Computed values

Q: What does transition-state theory on rev-vdW-DF2//r²SCAN+rVV10 give for the reaction [C5H9O2]* + HfCl4 → Cl* + [C5H9O2]HfCl3* at a full inhibitor layer of pivalic acid (bound by tBuCOOH → C5H9O2* + ½ H2; 3.4 per nm²) on bare Cu(111) (1.48 nm² cell, gas at 10 Pa) (remark: not checked against measurements; from a constrained structure, not a true saddle; the top may be a constrained point on the way into the layer; with estimated vibrations)?
A: The log10 of the first-order rate constant for reaction of the adsorbed species, in s⁻¹, at 250 °C is 4.9 and the log10 of the site-normalised forward rate (s⁻¹) at 250 °C, reverse step neglected is -5.7.

Task: estimate the transition-state theory on ωB97M-V//r²SCAN+rVV10 result for the reaction O-H* + HfCp(OMe)3 → O-Hf(C5H5)(OMe)2* + MeOH (HfCp(OMe)3 = (cyclopentadienyl)trimethoxohafnium) at a full inhibitor layer of bis(dimethylamino)dimethylsilane (bound by SiMe2(NMe2)2 + H* → SiC4H12N* + C2H7N; 1.7 per nm²) on a-HfO2 slab with 6.7 surface OH per nm² (1.19 nm² cell, gas at 10 Pa) (remark: not checked against measurements; from a constrained structure, not a true saddle; includes a rearrangement of the surface; one patch of a glass that a learned potential made; the top may be a constrained point on the way into the layer; with estimated vibrations).
Answer: log10 of the first-order rate constant for reaction of the adsorbed species, in s⁻¹, at 250 °C 1.3

Task: estimate the transition-state theory on optB88-vdW//r²SCAN+rVV10 result for the reaction [C4H9S]* + AlHMe2 → Me* + [C4H9S]AlHMe (AlHMe2 = hydridodimethylaluminium) at a full inhibitor layer of butanethiol (bound by BuSH → C4H9S* + ½ H2; 5.6 per nm²), less one molecule per cell, on clean TiN(100) (1.78 nm² cell, gas at 10 Pa) (remark: not checked against measurements; from a constrained structure, not a true saddle; other bonds change too; the products lie above the transition state; the reference layer relaxed to a lower form; the top may be a constrained point on the way into the layer; with estimated vibrations).
Answer: log10 of the first-order rate constant for reaction of the adsorbed species, in s⁻¹, at 250 °C 0.2

Task: estimate the transition-state theory on ωB97M-V//r²SCAN+rVV10 result for the reaction O-[C3H9Si]* + Mn(iPr-amd)2 → O-Mn(iPr-amd)* + [C3H9Si]iPr-amd (Mn(iPr-amd)2 = bis(N,N'-diisopropylacetamidinato)manganese) at a full inhibitor layer of (dimethylamino)trimethylsilane (bound by SiMe3(NMe2) + H* → SiC3H9* + C2H7N; 2.8 per nm²), less one molecule per cell, on a-SiO2 slab with 4.1 surface OH per nm² (1.45 nm² cell, gas at 10 Pa) (remark: not checked against measurements; a higher saddle may lie on the way; an unconfirmed saddle; crowded by its periodic images; one patch of a glass that a learned potential made; the slab has a lower form; with estimated vibrations).
Answer: log10 of the first-order rate constant for reaction of the adsorbed species, in s⁻¹, at 250 °C -16.1

Task: estimate the transition-state theory on rev-vdW-DF2//r²SCAN+rVV10 result for the reaction W-[C4H11Si]* + HfCl4 → W-HfCl3* + [C4H11Si]Cl at a full inhibitor layer of butylsilane (bound by SiH3(nBu) → SiC4H11* + ½ H2; 4.7 per nm²) on clean (110) surface of tungsten (1.48 nm² cell, gas at 10 Pa) (remark: not checked against measurements; from a constrained structure, not a true saddle; with estimated vibrations).
Answer: log10 of the first-order rate constant for reaction of the adsorbed species, in s⁻¹, at 250 °C -17.2

Q: What does transition-state theory on ωB97M-V//r²SCAN+rVV10 give for the reaction Mo(PhEt)(PhEt·H)* + H2 → Mo(PhEt·H)(H2)* + PhEt on amorphous Al2O3 with 7.2 OH per nm², carrying the product of O-H* + Mo(PhEt)2 → O-Mo(PhEt)(PhEt·H)* (2.22 nm² cell, gas at 10 Pa) (remark: not checked against measurements; a lower path may exist; one patch of a glass that a learned potential made; the slab has a lower form; with estimated vibrations)?
A: The log10 of the first-order rate constant for reaction of the adsorbed species, in s⁻¹, at 250 °C is -1.5.

Q: What does transition-state theory on optB88-vdW//r²SCAN+rVV10 give for the reaction [C6H6N]* + MoCl5 → Cl* + [C6H6N]MoCl4* at a full inhibitor layer of aniline (bound by aniline → C6H6N* + ½ H2; 4.0 per nm²) on O-precovered Ru(0001) (θ = 0.25 ML, hcp hollows, 2×2 structure) (1.76 nm² cell, gas at 10 Pa) (remark: not checked against measurements; an unconfirmed saddle; each molecule is taken to wait as the bound ion; the adsorbed precursor is ionized, so this holds only at about one per cell; with estimated vibrations)?
A: The log10 of the first-order rate constant for reaction of the adsorbed species, in s⁻¹, at 400 °C is -5.2.